crystal, space group, functional, remark, result
Ti2HfGeC4, P3m1, optB88-vdW, doubtful, hole conductivity effective mass (directional harmonic mean) 1.596 m_e
MgSiPAs, I212121, BEEF-vdW, -, hole conductivity effective mass (directional harmonic mean) 0.305 m_e; arithmetic mean of the Voigt and Reuss shear moduli 32.73 GPa; Young's modulus (Voigt–Reuss–Hill average) 84.08 GPa; Poisson's ratio from the Hill-averaged bulk and shear moduli 0.285; polycrystalline longitudinal sound velocity 6.115 km/s